Simulation summary

We ran DD-r2SCAN on a pair made of N incorporated on the O sublattice and N incorporated on the O sublattice in monoclinic HfO₂ (on O bonded to 3 Hf at 2.08 Å on average and O bonded to 3 Hf at 2.08 Å on average, magnetization 1 μB per cell at charge +3 and 2 μB per cell at charge +2, not the lowest-energy form at charge +2) (remark: it has rearranged away from the named sites; such values missed their lab check) and found that its ΔE_rel at q = +3, initial geometry q = +2 is 1.55 eV, its mean number of phonons emitted (Huang–Rhys factor) on relaxing in charge state +3 from the charge +2 geometry is 42, its effective vibrational energy ħΩ of the charge +3 state along the +3/+2 configuration coordinate is 33 meV, its ΔE_rel at q = +2, initial geometry q = +3 is 1.48 eV, its mean number of phonons emitted (Huang–Rhys factor) on relaxing in charge state +2 from the charge +3 geometry is 35 and its effective vibrational energy ħΩ of the charge +2 state along the +3/+2 configuration coordinate is 38 meV.